Simulation summary

HSE gives AsTeY2 [R-3m] a density of states within about 0.2 eV of the Fermi level of 0.325 states/eV per atom and a mean Fermi velocity of 7.025 10⁵ m/s.
GFN1-xTB (tight binding) gives ordered Sn0.125Si0.875 [R3m] (ε_biax = -3% in the (0001) plane, all other strains zero) an energy relative to the unstrained cell of 25.91 meV/atom and a mean in-plane stress, positive in tension of -6.334 GPa.
r2SCAN+D3(BJ) predicts that BGa3P3Sb [Amm2] has a calculated band gap of 1.13 eV.
RS-DDH gives H6LiNa2Rh [P-3m1] ((0001) biaxial strain, ε = -0.8%) a calculated smallest direct gap of 5.643 eV.
r²SCAN predicts that InS [Pnnm] (+1% biaxial strain in the (001) plane, other dimensions held) has an energy relative to the unstrained cell of 1.372 meV/atom and a mean in-plane stress, positive in tension of 0.857 GPa.
r²SCAN gives AgHf2Mo [Fm-3m] a density of states within about 0.2 eV of the Fermi level of 0.683 states/eV per atom, a mean Fermi velocity of 4.596 10⁵ m/s, a shear modulus (Hill average) of 57.63 GPa, a Young's modulus (Hill average) of 153.8 GPa, an elastic constant C11 of 218.6 GPa and an elastic constant C12 of 123.1 GPa.
r²SCAN gives HfN2OZr [I4mm] a shear modulus (Hill average) of 43.03 GPa, a Young's modulus (Hill average) of 118.8 GPa, an elastic constant C11 of 203.6 GPa, an elastic constant C12 of 141.6 GPa and an elastic constant C13 of 131.6 GPa.
GGA-PBEsol gives AlCo2La2Si [P4mm] a volume of 19.8 Å³ per atom.
HSE predicts that Ge3NbPt2 [Pm] has a volume of 16.8 Å³ per atom.
GGA-PBEsol predicts that ordered GaP0.2As0.8 [I-4] has a transverse speed of sound in a polycrystal of 2.974 km/s and an elastic Debye temperature of 349.9 K.
MACE-MPA-0 (machine-learned potential) predicts that Bi2LaY [R-3m] ((10-10) biaxial strain, ε = -1%) has a lowest optical phonon at the zone centre (negative if imaginary) of 81.42 cm⁻¹.
r2SCAN+rVV10 predicts that HgMn3Te4 [P1] (under uniaxial strain of +3% in the [010] direction) has a net moment of 0.00 μB per atom.
GGA-PBEsol gives FO3SSb [P2_1/m] (remark: doubtful) a volume of 17.0 Å³ per atom.
PET-OMat-S (machine-learned potential) gives Pb4S3SnTe2 [Imm2] an energy of formation of -0.42 eV per atom.
GGA-PBEsol gives Al3Hf2Ti2 [P6/mmm] a bulk modulus of 118 GPa.
r2SCAN+D3(BJ)-ATM predicts that AgAsO4Zn [I-4] has a volume of 14.3 Å³ per atom.
EAM (force field) gives Cu2TaTi [P-6m2] (remark: without LO-TO splitting) a top optical phonon of 264 cm⁻¹.
r²SCAN gives AsMgRu [P-62m] an energy of formation of -0.44 eV per atom.
MACE-MPA-0 (machine-learned potential) predicts that Cd4S2SeTe [I-4m2] (remark: doubtful: the cell and its end members may not have kept one structure) has an energy of mixing from Cd2SSe and Cd2STe in the I41/amd structure of 10.66 meV/atom.
GGA-PBEsol gives AgGa2Pd2Y [P-3m1] a lowest optical phonon at the zone centre (negative if imaginary) of 80.53 cm⁻¹.
DFT-LDA predicts that BiO8V2Y [I-4m2] has an energy of mixing from BiVO4 and YVO4 in the I41/amd structure of 6.084 meV/atom.
GGA-PBEsol predicts that YBO2S [Cmc21] has a calculated band gap of 2.96 eV.
GGA-PBEsol predicts that F6MgPb [Fm-3m] has a Poisson's ratio (Hill average) of 0.300, a longitudinal speed of sound in a polycrystal of 5.103 km/s, a transverse speed of sound in a polycrystal of 2.727 km/s and an elastic Debye temperature of 355.0 K.
HSE predicts that As4CaMg5 [P-3m1] has a lowest optical phonon at the zone centre (negative if imaginary) of 62.00 cm⁻¹.
HSE06+D3 predicts that As2BrClHg3 [P1] has a calculated band gap of 1.35 eV.
PET-OMAD-S (machine-learned potential) predicts that B2PbSe4 [I422] has an energy of formation of -0.23 eV per atom.
PET-OMat-S (machine-learned potential) predicts that BiBrCa2 [R-3m] (under uniaxial strain of +1% in the [0001] direction) (remark: without LO-TO splitting) has a top optical phonon of 192 cm⁻¹.
HSE gives W3TiC4 [Cmm2] a calculated band gap of 0.00 eV.
r²SCAN gives ordered HgSe0.25Te0.75 [P-4m2] a lowest optical phonon at the zone centre (negative if imaginary) of 12.37 cm⁻¹.
HSE gives Al3Cu4Rh [P3m1] a calculated band gap of 0.00 eV.
MS0 predicts that AgHg2InTe2Se2 [Fmm2] has a volume of 31.2 Å³ per atom.
HSE predicts that double perovskite Ba2HoO6Sb (remark: not the ground state; doubtful: the run may have ended in a false, metastable or unconverged electronic or spin state) has a largest spin moment on one atom of 3.881 μB.